Relaxed structures from a DFT study of interstitial N near the interface of amorphous HfO2 on amorphous InGaZn4O7

They can include metastable forms and reference structures, such as a clean host or a free molecule. Learned potentials proposed many of the starting structures, and made any amorphous part.

A periodic cell (Ga11Hf40In11NO157Zn44, charge +1, net moment 2 μB), relaxed in r2SCAN:
264
Lattice="11 0 0 0 11 0 0 0 26.5684" pbc="T T T"
O 4.357 8.699 0.055
O 10.975 7.147 0.547
O 6.957 8.999 0.484
O 2.981 6.481 0.629
In 1.511 2.485 0.841
O 9.665 9.521 0.914
Zn 7.657 6.478 1.146
Zn 0.153 10.774 1.061
Zn 5.882 1.722 1.273
N 6.468 8.159 1.302
O 1.309 4.455 1.445
O 6.164 5.274 1.36
Zn 2.851 8.357 1.412
O 1.857 9.96 1.51
O 5.25 10.841 1.485
In 7.988 10.607 1.595
Zn 4.489 6.043 1.946
O 10.913 1.552 2.048
Zn 3.377 0.038 2.07
Zn 10.231 7.953 2.197
O 7.856 1.453 2.433
O 2.689 1.822 2.449
O 5.5 2.939 2.677
O 8.95 4.098 2.689
O 8.567 7.106 2.7
Ga 9.388 2.348 2.829
Zn 6.958 4.128 2.771
O 4.135 7.751 2.882
Zn 5.381 9.175 2.855
Zn 1.537 5.154 3.185
O 7.089 9.938 3.525
O 3.535 5.351 3.584
Zn 1.064 1.814 3.708
In 3.785 3.184 3.732
O 0.206 6.486 3.671
O 10.296 9.162 3.926
O 4.128 10.517 3.961
In 9.091 5.689 4.138
Zn 5.895 0.401 4.327
O 1.764 3.509 4.417
O 10.052 1.865 4.562
O 7.13 4.843 4.631
Ga 3.602 6.969 4.645
O 2.234 8.367 4.626
Zn 8.277 8.835 4.629
Zn 10.251 10.935 4.744
Ga 0.456 7.943 4.772
O 1.381 0.302 5.086
O 5.021 2.07 5.109
Ga 2.84 10.032 5.151
Zn 6.389 3.356 5.53
O 8.304 7.208 5.647
O 5.105 7.405 5.636
Zn 1.089 4.694 5.877
O 10.088 4.966 5.873
Zn 9.617 3.07 6.138
Zn 6.553 6.147 6.066
O 8.937 10.345 6.077
O 2.457 6.093 6.207
O 6.095 10.845 6.309
Ga 1.239 1.381 6.626
O 0.132 7.913 6.577
O 7.825 2.412 6.73
Zn 5.419 8.987 6.712
Zn 4.731 1.233 6.81
Ga 7.753 0.497 6.928
O 0.533 3.031 6.919
O 5.386 4.533 6.887
O 3.399 9.549 6.877
In 9.487 6.587 7.328
O 2.889 1.156 7.415
Zn 10.305 9.568 7.394
Zn 3.737 5.296 7.493
Zn 2.007 7.667 7.546
O 0.073 0.375 7.653
O 7.661 5.54 7.965
O 6.375 8.357 8.325
In 6.611 3.673 8.428
O 5.273 2.025 8.508
Ga 2.702 10.486 8.458
O 7.731 0.277 8.736
Zn 0.672 3.911 8.715
O 10.722 5.593 8.723
O 9.435 8.406 8.738
O 3.488 6.933 8.817
O 1.432 9.157 8.755
O 2.638 4.175 8.873
Zn 3.341 2.38 9.195
Ga 0.245 0.956 9.411
Zn 4.662 8.38 9.425
In 6.761 6.482 9.593
O 4.213 10.27 9.596
Zn 5.764 0.569 9.658
O 2.045 0.797 9.818
O 10.686 2.628 9.795
In 7.742 9.362 9.783
O 5.359 4.923 10.012
In 10.98 8.977 10.32
Zn 8.296 1.378 10.409
O 7.385 3.142 10.404
In 3.3 5.543 10.44
O 10.116 10.908 10.362
Ga 10.307 5.944 10.455
O 6.07 8.022 10.836
O 8.454 6.149 10.864
O 4.089 2.117 11.024
O 0.586 7.131 11.031
O 6.94 0 11.093
Zn 5.583 3.382 11.354
In 3.32 0.008 11.52
O 8.967 8.885 11.486
Zn 8.432 4.299 11.629
O 10.431 4.579 11.713
Zn 10.777 2.652 11.756
O 1.578 9.806 11.893
O 2.294 4.615 12.059
O 3.722 6.919 12.071
Zn 2.076 7.973 12.168
Zn 9.411 10.654 12.232
O 9.091 1.627 12.28
Zn 2.748 2.689 12.381
Zn 8.305 7.412 12.534
Ga 5.176 7.977 12.551
O 4.713 9.764 12.564
Zn 6.376 10.804 12.936
O 1.02 1.84 12.954
O 5.138 4.035 13.149
Zn 0.565 5.465 13.069
O 3.704 0.961 13.441
O 6.549 7.052 13.399
O 8.174 4.129 13.547
Zn 3.483 5.14 13.596
Zn 1.03 10.891 13.679
O 6.533 1.638 13.765
Ga 8.265 2.295 13.846
O 1.378 7.14 13.758
O 9.544 6.684 13.868
O 10.198 9.997 13.867
Zn 6.474 5.113 13.956
Zn 10.734 8.146 14.32
O 7.154 9.606 14.274
O 2.945 3.229 14.383
O 10.921 4.287 14.624
Zn 4.066 10.282 14.585
Hf 4.797 2.256 14.662
O 4.508 8.234 14.705
O 2.166 9.746 14.856
Hf 1.128 2.712 14.97
O 9.298 1.546 15.172
Hf 9.264 5.277 15.324
O 3.095 5.78 15.408
Hf 2.565 7.738 15.399
Hf 8.732 10.344 15.365
Hf 6.495 7.867 15.515
O 0.968 0.88 15.595
O 7.244 5.916 15.595
O 4.747 0.707 16.001
O 5.09 3.789 16.019
O 0.63 7.951 16.144
O 8.453 8.364 16.107
O 8.173 3.781 16.214
O 7.516 0.475 16.538
O 10.239 10.013 16.615
O 1.817 3.332 16.799
Hf 1.296 10.293 16.854
O 5.347 6.58 16.997
O 5.856 9.114 17.008
Hf 3.367 4.657 17.089
O 9.788 6.037 17.112
Hf 8.707 2.088 17.202
O 2.883 8.796 17.166
Hf 6.57 4.731 17.351
Hf 10.086 8.043 17.457
Hf 5.817 0.081 17.652
O 10.221 3.525 18.049
O 1.918 0.709 18.085
Hf 4.441 7.941 18.171
O 10.117 1.042 18.288
O 7.21 2.872 18.309
O 2.933 6.241 18.293
Hf 0.878 2.317 18.5
O 4.852 4.282 18.481
O 0.326 9.393 18.637
O 7.648 5.843 18.73
O 8.732 8.677 18.914
O 7.447 0.285 19.006
O 4.689 9.896 18.959
O 5.056 1.506 19.204
O 2.271 3.809 19.22
Hf 9.533 5.12 19.161
O 0.23 6.838 19.298
Hf 9.318 10.622 19.555
O 5.581 7.407 19.814
Hf 1.804 5.693 20.049
Hf 4.141 3.243 20.065
Hf 7.615 7.662 20.244
Hf 7.157 1.994 20.29
O 8.598 3.646 20.366
Hf 1.021 8.791 20.38
O 0.575 2.007 20.505
O 2.7 7.582 20.602
O 2.352 10.32 20.592
Hf 4.314 10.983 20.552
O 10.897 4.674 20.726
O 8.929 1.131 20.84
O 8.94 6.399 20.91
O 10.82 10.358 21.045
O 5.854 3.433 21.09
O 3.286 1.686 21.17
O 3.534 5.027 21.179
O 8.303 9.518 21.296
O 6.122 0.523 21.429
Hf 9.958 2.751 21.55
Hf 4.64 7.37 21.654
Hf 1.528 0.745 21.828
O 4.694 9.43 21.856
O 6.684 7.934 22.124
O 10.875 7.989 22.063
O 1.347 5.954 22.292
Hf 10.174 5.895 22.431
Hf 6.604 9.989 22.636
O 7.808 2.539 22.668
O 5.659 5.898 22.711
O 1.672 3.247 22.94
Hf 6.486 4.081 22.939
Hf 9.86 9.884 22.861
O 10.78 1.157 22.96
O 1.491 9.739 23.006
Hf 2.878 4.694 23.111
O 10.237 3.947 23.197
O 3.508 7.331 23.344
O 8.209 5.497 23.393
Hf 1.476 7.716 23.458
O 4.559 3.516 23.605
O 8.226 10.889 23.57
O 2.338 0.976 23.757
O 8.747 8.296 23.845
Hf 7.053 7.067 24.099
O 5.631 0.664 24.248
O 5.998 8.925 24.444
Hf 0.436 2.523 24.49
O 10.906 6.745 24.466
Hf 7.709 1.544 24.602
Hf 3.955 1.935 24.791
O 2.404 5.717 24.825
O 10.702 9.693 24.783
O 7.09 3.59 24.943
Zn 9.05 4.222 24.899
Hf 1.75 10.452 24.988
O 9.464 2.141 25.127
O 5.573 6.162 25.324
O 2.094 8.448 25.271
Hf 3.874 7.203 25.443
O 2.289 2.971 25.539
O 10.888 4.176 25.725
Hf 9.807 8.081 25.653
O 3.556 0.109 25.807
O 8.23 6.812 25.903
Hf 5.44 10.299 25.93
O 0.753 0.908 26.05
Zn 5.791 4.366 26.217
O 7.171 0.514 26.368
O 4.933 2.624 26.387
Hf 1.075 5.638 26.396

A periodic cell (Ga11Hf40In11NO157Zn44, charge +5), relaxed in r2SCAN:
264
Lattice="11 0 0 0 11 0 0 0 26.5684" pbc="T T T"
O 4.503 8.739 0.307
O 0.156 7.271 0.644
O 3.022 6.549 0.69
In 1.439 2.416 0.916
O 6.566 8.594 0.903
O 9.459 9.514 0.923
Zn 1.955 8.208 0.954
Zn 10.935 10.817 1.001
Zn 7.689 6.566 1.119
N 5.374 8.382 1.173
O 6.193 5.408 1.289
O 5.304 0.044 1.372
Zn 5.149 1.934 1.389
O 1.364 4.436 1.444
O 1.76 10.008 1.351
In 7.673 10.614 1.647
Zn 4.319 5.518 1.892
O 10.754 1.526 2.082
Zn 3.381 10.825 2.097
O 4.998 7.849 2.219
Zn 10.1 8.021 2.245
O 2.682 1.695 2.487
O 5.03 3.494 2.476
O 8.81 3.995 2.734
Zn 6.84 4.204 2.735
O 8.498 7.083 2.718
O 7.627 1.321 2.857
Ga 9.23 2.254 2.985
Zn 1.417 5.177 3.172
O 3.389 5.547 3.631
O 7.081 9.747 3.565
Zn 0.98 1.751 3.701
O 0.102 6.442 3.728
In 3.622 3.169 3.892
O 4.17 10.307 3.907
Zn 5.484 8.8 4.003
O 10.325 9.14 3.951
Zn 6.122 0.485 4.172
In 9.002 5.642 4.155
O 1.644 3.509 4.386
O 10.059 1.823 4.638
O 7.002 4.867 4.59
O 2.261 8.27 4.558
Zn 8.374 8.841 4.749
Ga 0.448 7.896 4.801
Zn 10.288 10.896 4.829
O 5.059 2.059 4.965
Ga 3.363 6.784 5.027
O 1.4 0.261 5.073
Ga 2.827 9.978 5.133
O 5.053 7.521 5.388
Zn 6.391 3.359 5.56
O 8.221 7.169 5.669
Zn 0.956 4.646 5.895
O 9.987 4.923 5.905
Zn 6.525 6.145 6.104
O 8.951 10.29 6.109
Zn 9.595 3.018 6.223
O 6.12 10.836 6.169
O 2.373 5.949 6.371
Ga 1.242 1.364 6.629
O 0.09 7.846 6.587
Zn 4.729 1.171 6.705
O 7.788 2.38 6.71
Zn 5.377 9.066 6.848
O 3.466 9.622 6.827
Ga 7.742 0.457 6.915
O 0.519 3.011 6.945
O 5.362 4.607 6.859
O 2.903 1.156 7.368
In 9.431 6.574 7.352
Zn 10.359 9.53 7.484
O 0.043 0.381 7.622
Zn 3.728 5.197 7.673
O 7.684 5.469 7.992
Zn 1.589 7.298 8.002
O 6.304 8.233 8.281
O 5.275 1.99 8.406
In 6.593 3.638 8.439
Ga 2.679 10.42 8.427
O 7.663 0.211 8.705
Zn 0.7 3.918 8.746
O 10.974 5.764 8.663
O 1.329 9.144 8.719
O 9.393 8.36 8.752
O 2.648 4.109 8.95
O 3.377 6.868 8.895
Zn 3.349 2.301 9.162
Ga 0.234 0.969 9.385
Zn 4.613 8.294 9.47
Zn 5.734 0.557 9.635
In 6.787 6.435 9.622
O 4.197 10.205 9.553
O 2.035 0.744 9.76
O 10.694 2.647 9.776
In 7.718 9.332 9.801
O 5.367 4.884 9.977
O 10.071 10.944 10.326
Zn 8.29 1.348 10.402
O 7.404 3.123 10.39
Ga 10.383 5.982 10.427
In 10.972 9.036 10.413
In 3.333 5.475 10.532
O 8.527 6.145 10.819
O 6.1 8.014 10.813
O 4.132 2.055 10.972
O 0.647 7.171 10.997
O 6.927 10.995 11.072
Zn 5.625 3.317 11.365
O 8.985 8.903 11.495
In 3.336 10.986 11.496
Zn 8.499 4.289 11.596
Zn 10.818 2.656 11.746
O 10.499 4.595 11.656
O 1.584 9.808 11.88
O 2.322 4.572 12.116
O 3.76 6.926 12.055
Zn 2.12 7.976 12.165
Zn 9.396 10.687 12.241
O 9.118 1.65 12.26
Zn 2.809 2.647 12.399
Zn 8.351 7.406 12.529
O 4.726 9.76 12.542
Ga 5.203 7.979 12.567
O 1.053 1.839 12.948
Zn 6.385 10.81 12.924
O 5.164 4.021 13.127
Zn 0.58 5.464 13.081
O 3.746 0.976 13.406
O 6.591 7.045 13.371
O 8.219 4.144 13.517
Zn 3.519 5.105 13.63
O 6.571 1.643 13.741
O 1.405 7.145 13.747
Zn 1.046 10.901 13.678
Ga 8.298 2.313 13.828
O 9.596 6.681 13.846
O 10.222 10.008 13.848
Zn 6.514 5.107 13.918
Zn 10.765 8.161 14.296
O 7.168 9.608 14.253
O 2.988 3.212 14.428
O 10.945 4.287 14.617
Zn 4.09 10.284 14.565
Hf 4.841 2.241 14.657
O 4.538 8.225 14.678
O 2.197 9.756 14.842
Hf 1.151 2.71 14.96
O 9.327 1.554 15.152
Hf 9.3 5.29 15.316
Hf 8.747 10.357 15.335
O 3.128 5.788 15.402
Hf 2.586 7.745 15.381
Hf 6.521 7.862 15.488
O 0.988 0.885 15.598
O 7.276 5.916 15.571
O 4.773 0.691 15.984
O 5.144 3.792 16.003
O 0.653 7.981 16.133
O 8.48 8.367 16.076
O 8.212 3.794 16.204
O 7.539 0.488 16.518
O 10.245 10.039 16.602
O 1.83 3.331 16.804
Hf 1.316 10.299 16.838
Hf 3.403 4.625 17.037
O 5.392 6.58 16.989
O 5.882 9.11 16.988
O 9.821 6.051 17.121
Hf 8.745 2.09 17.168
O 2.906 8.793 17.159
Hf 6.594 4.738 17.317
Hf 10.085 8.073 17.411
Hf 5.85 0.068 17.623
O 10.257 3.531 18.045
O 1.952 0.698 18.089
Hf 4.47 7.949 18.141
O 2.953 6.218 18.244
O 10.151 1.059 18.282
O 7.247 2.876 18.289
Hf 0.92 2.312 18.484
O 4.88 4.274 18.46
O 0.31 9.425 18.632
O 7.677 5.87 18.741
O 8.74 8.679 18.894
O 7.486 0.279 18.985
O 4.741 9.883 18.96
Hf 9.57 5.11 19.131
O 5.082 1.503 19.197
O 2.312 3.787 19.229
O 0.308 6.89 19.348
Hf 9.365 10.625 19.516
O 5.592 7.385 19.808
Hf 4.176 3.227 20.03
Hf 1.892 5.718 19.957
Hf 7.194 1.995 20.23
Hf 7.64 7.599 20.158
Hf 1.044 8.769 20.335
O 8.623 3.655 20.352
O 0.619 2.009 20.517
Hf 4.343 10.977 20.535
O 2.767 7.598 20.554
O 2.389 10.301 20.581
O 10.946 4.685 20.71
O 8.957 1.126 20.824
O 9.002 6.406 20.882
O 10.877 10.358 21.043
O 5.89 3.426 21.078
O 3.594 5.079 21.124
O 3.323 1.673 21.201
O 8.376 9.524 21.3
O 6.167 0.519 21.403
Hf 9.98 2.744 21.518
Hf 4.667 7.402 21.619
Hf 1.561 0.723 21.797
O 4.736 9.43 21.87
O 6.74 7.925 22.09
O 10.898 8.037 22.122
Hf 10.255 5.877 22.342
O 1.373 6.038 22.332
Hf 6.7 9.977 22.529
O 7.884 2.575 22.673
O 5.671 5.934 22.753
Hf 9.884 9.943 22.826
Hf 6.527 4.111 22.884
O 10.802 1.154 22.953
O 1.793 3.358 23.048
Hf 2.974 4.825 23.04
O 1.63 9.778 23.055
O 10.298 3.953 23.169
O 8.264 5.554 23.383
O 3.48 7.254 23.352
Hf 1.455 7.799 23.493
O 8.236 10.919 23.534
O 4.604 3.601 23.595
O 2.265 1.065 23.803
O 8.778 8.366 23.89
Hf 7.107 7.112 24.055
O 5.653 0.89 24.273
Hf 7.783 1.602 24.543
Hf 0.459 2.543 24.464
O 6.015 9.022 24.471
O 0.019 6.795 24.619
Hf 3.863 2.096 24.735
Zn 9.065 4.262 24.832
O 10.82 9.656 24.776
O 7.127 3.64 24.908
O 2.531 5.624 24.938
Hf 1.792 10.529 25.032
O 9.508 2.179 25.123
O 5.631 6.3 25.359
Hf 3.852 7.092 25.394
O 2.308 8.514 25.364
O 2.217 2.982 25.648
O 10.832 4.22 25.726
Hf 9.817 8.145 25.667
Hf 5.558 10.545 25.749
O 3.616 0.163 25.776
O 8.239 6.909 25.918
O 0.703 0.916 26.073
Zn 5.903 4.442 26.166
O 7.344 0.352 26.261
O 4.865 2.806 26.316
Hf 1.058 5.568 26.363

A periodic cell (Ga11Hf40In11NO157Zn44, charge +4, net moment 1 μB), relaxed in r2SCAN:
264
Lattice="11 0 0 0 11 0 0 0 26.5684" pbc="T T T"
O 4.435 8.764 0.243
O 0.153 7.277 0.627
O 2.99 6.552 0.672
In 1.458 2.421 0.902
Zn 1.983 8.232 0.943
O 6.57 8.646 0.853
O 9.459 9.503 0.916
N 5.357 8.194 1.04
Zn 10.918 10.824 0.99
Zn 7.614 6.691 1.113
O 6.2 5.413 1.289
O 5.292 0.03 1.391
Zn 5.24 1.915 1.4
O 1.348 4.436 1.432
O 1.74 10.021 1.354
In 7.625 10.536 1.663
Zn 4.38 5.735 1.937
O 10.764 1.527 2.073
Zn 3.388 10.812 2.078
O 4.941 7.838 2.224
Zn 10.103 8.025 2.231
O 2.679 1.696 2.48
O 5.122 3.435 2.506
O 8.833 3.982 2.746
Zn 6.877 4.219 2.716
O 8.501 7.096 2.721
O 7.635 1.29 2.829
Ga 9.226 2.229 2.963
Zn 1.437 5.178 3.155
O 3.405 5.552 3.63
O 7.074 9.754 3.616
Zn 0.99 1.754 3.689
O 0.121 6.441 3.728
In 3.643 3.173 3.842
Zn 5.442 8.786 3.875
O 4.166 10.347 3.922
O 10.324 9.137 3.954
In 9.02 5.645 4.139
Zn 6.093 0.473 4.184
O 1.668 3.512 4.376
O 10.061 1.819 4.629
O 7.021 4.878 4.588
O 2.266 8.278 4.561
Ga 0.454 7.9 4.796
Zn 8.364 8.836 4.753
Zn 10.282 10.896 4.815
O 5.053 2.069 4.986
Ga 3.374 6.795 5.024
O 1.397 0.263 5.077
Ga 2.834 9.988 5.137
O 5.061 7.542 5.369
Zn 6.386 3.371 5.537
O 8.233 7.167 5.68
Zn 0.973 4.643 5.875
O 10.003 4.926 5.896
Zn 6.52 6.166 6.064
O 8.958 10.297 6.119
Zn 9.598 3.023 6.198
O 6.118 10.85 6.197
O 2.383 5.956 6.37
Ga 1.244 1.363 6.626
O 0.101 7.851 6.587
Zn 4.728 1.186 6.713
O 7.793 2.391 6.712
Zn 5.39 9.062 6.805
O 3.464 9.615 6.835
Ga 7.746 0.467 6.916
O 0.526 3.013 6.937
O 5.385 4.632 6.863
In 9.444 6.567 7.347
O 2.903 1.156 7.379
Zn 10.354 9.534 7.475
O 0.058 0.377 7.634
Zn 3.74 5.2 7.668
O 7.718 5.458 8.018
Zn 1.608 7.312 7.979
O 6.308 8.241 8.271
O 5.278 2.004 8.417
In 6.614 3.64 8.427
Ga 2.684 10.423 8.428
O 7.675 0.222 8.712
Zn 0.705 3.921 8.734
O 10.977 5.763 8.669
O 1.342 9.141 8.732
O 9.401 8.365 8.756
O 2.655 4.115 8.946
O 3.384 6.871 8.893
Zn 3.351 2.305 9.168
Ga 0.243 0.97 9.392
Zn 4.621 8.303 9.447
Zn 5.74 0.559 9.628
In 6.793 6.438 9.614
O 4.203 10.213 9.558
O 2.042 0.745 9.772
O 10.707 2.65 9.777
In 7.718 9.335 9.796
O 5.371 4.89 9.981
O 10.081 10.949 10.338
Zn 8.289 1.349 10.408
O 7.405 3.125 10.394
Ga 10.38 5.98 10.428
In 10.971 9.034 10.408
In 3.337 5.481 10.53
O 8.526 6.151 10.829
O 6.1 8.016 10.805
O 4.128 2.066 10.982
O 0.635 7.172 11.015
O 6.924 10.997 11.074
Zn 5.623 3.327 11.361
O 8.981 8.909 11.496
In 3.34 10.986 11.498
Zn 8.494 4.293 11.599
Zn 10.815 2.658 11.747
O 10.495 4.595 11.66
O 1.587 9.809 11.886
O 2.321 4.579 12.115
O 3.759 6.929 12.057
Zn 2.119 7.977 12.17
Zn 9.4 10.688 12.245
O 9.115 1.651 12.267
Zn 2.803 2.65 12.398
Zn 8.354 7.409 12.532
O 4.729 9.758 12.546
Ga 5.208 7.978 12.557
O 1.05 1.839 12.948
Zn 6.385 10.813 12.928
O 5.162 4.025 13.13
Zn 0.576 5.468 13.082
O 3.746 0.971 13.412
O 6.591 7.049 13.372
O 8.214 4.145 13.52
Zn 3.513 5.103 13.639
O 6.569 1.645 13.749
Zn 1.048 10.899 13.68
Ga 8.296 2.315 13.836
O 1.407 7.144 13.753
Zn 6.51 5.111 13.923
O 9.595 6.682 13.852
O 10.221 10.007 13.852
Zn 10.767 8.16 14.306
O 7.168 9.611 14.258
O 2.982 3.209 14.42
O 10.94 4.287 14.618
Zn 4.089 10.282 14.57
Hf 4.837 2.244 14.664
O 4.537 8.225 14.686
O 2.196 9.752 14.846
Hf 1.147 2.709 14.963
O 9.327 1.555 15.158
Hf 9.295 5.289 15.322
Hf 8.748 10.356 15.343
O 3.121 5.783 15.413
Hf 2.588 7.742 15.389
Hf 6.518 7.865 15.495
O 0.99 0.881 15.595
O 7.272 5.918 15.574
O 4.771 0.693 15.989
O 5.132 3.791 16.011
O 0.654 7.974 16.138
O 8.48 8.368 16.082
O 8.205 3.792 16.205
O 7.537 0.488 16.521
O 10.25 10.033 16.602
O 1.825 3.331 16.803
Hf 1.318 10.298 16.843
O 5.387 6.582 16.993
O 5.883 9.112 16.994
Hf 3.394 4.63 17.062
O 9.818 6.05 17.122
Hf 8.739 2.092 17.179
O 2.906 8.795 17.163
Hf 6.591 4.739 17.328
Hf 10.09 8.069 17.423
Hf 5.847 0.072 17.633
O 10.25 3.531 18.048
O 1.948 0.704 18.087
Hf 4.468 7.947 18.152
O 10.148 1.056 18.282
O 7.243 2.879 18.297
O 2.954 6.226 18.262
Hf 0.912 2.315 18.489
O 4.879 4.277 18.469
O 0.315 9.423 18.633
O 7.674 5.866 18.74
O 8.742 8.681 18.898
O 7.483 0.283 18.988
O 4.732 9.887 18.959
Hf 9.562 5.113 19.142
O 5.08 1.505 19.2
O 2.309 3.796 19.222
O 0.3 6.888 19.341
Hf 9.359 10.625 19.526
O 5.596 7.395 19.812
Hf 4.173 3.231 20.043
Hf 1.876 5.714 19.986
Hf 7.189 1.995 20.248
Hf 7.641 7.621 20.185
Hf 1.042 8.771 20.344
O 8.622 3.655 20.358
O 0.613 2.012 20.515
Hf 4.34 10.978 20.54
O 2.758 7.597 20.567
O 2.384 10.304 20.583
O 10.941 4.688 20.715
O 8.956 1.128 20.825
O 8.995 6.409 20.889
O 10.868 10.358 21.043
O 5.886 3.426 21.081
O 3.583 5.068 21.138
O 3.318 1.676 21.195
O 8.36 9.522 21.297
O 6.161 0.518 21.408
Hf 9.977 2.744 21.53
Hf 4.665 7.396 21.629
Hf 1.555 0.727 21.803
O 4.729 9.432 21.869
O 6.731 7.932 22.101
O 10.9 8.028 22.112
O 1.377 6.026 22.326
Hf 10.244 5.883 22.364
Hf 6.679 9.984 22.561
O 7.869 2.561 22.673
O 5.673 5.922 22.73
Hf 9.884 9.931 22.836
Hf 6.526 4.101 22.899
O 10.802 1.16 22.95
O 1.768 3.348 23.02
O 1.596 9.774 23.048
Hf 2.966 4.798 23.063
O 10.287 3.955 23.173
O 8.257 5.539 23.38
O 3.496 7.284 23.357
Hf 1.465 7.784 23.489
O 8.242 10.917 23.535
O 4.6 3.572 23.592
O 2.277 1.056 23.792
O 8.779 8.355 23.874
Hf 7.104 7.101 24.061
O 5.657 0.814 24.268
Hf 0.464 2.544 24.467
O 6.011 8.985 24.467
Hf 7.767 1.579 24.571
O 0.002 6.787 24.591
Hf 3.9 2.047 24.749
Zn 9.064 4.247 24.847
O 10.79 9.674 24.784
O 7.124 3.625 24.916
O 2.517 5.661 24.917
Hf 1.781 10.526 25.026
O 9.503 2.171 25.116
O 5.616 6.252 25.325
O 2.259 8.509 25.346
Hf 3.876 7.133 25.406
O 2.247 2.974 25.627
O 10.853 4.211 25.716
Hf 9.81 8.138 25.666
O 3.613 0.142 25.771
Hf 5.553 10.476 25.808
O 8.246 6.887 25.899
O 0.705 0.927 26.062
Zn 5.898 4.428 26.191
O 7.33 0.342 26.274
O 4.901 2.763 26.318
Hf 1.066 5.585 26.36
